compound & space group & functional & bulk modulus [GPa] \\
\hline
Ti2NiSi2 & P4/mbm & DFT (PBEsol) & 172 \\